DFT results

With r²SCAN+rVV10, we obtain for the etch step (*N)(*O)2Si(NH2) + H2O(g) → (*N)(*O)2Si(OH) + NH3(g) (H2O replacing NH2) on amorphous Si₂N₂O with 1.7 × 10¹⁴ NH₂/cm², 3.4 × 10¹⁴ OH/cm² and 3.4 × 10¹⁴ NH/cm² (at the Si atom initially bonded to two O (1.63, 1.64 Å) and two N (1.71, 1.72 Å), 1.71 Å bond cleaved, 1.18 nm² surface cell) (remark: one patch of a glass that a learned potential made; one site of one small amorphous model; the surface is metastable, as it has a lower form) a Hirshfeld charge of the reacting N atom (at the transition state) of -0.17 e, a Hirshfeld charge of the reacting O atom (at the transition state) of -0.28 e and a Hirshfeld charge of the reacting H atom (at the transition state) of 0.10 e.